SnSi7C8 (space group P3m1) was studied in DFT (PBE), where its volume equals 11.2 A^3/atom.
Al3As2Sb (space group Cm) (+2% biaxial strain parallel to (001)) was studied in r2SCAN meta-GGA, where its calculated band gap equals 1.42 eV.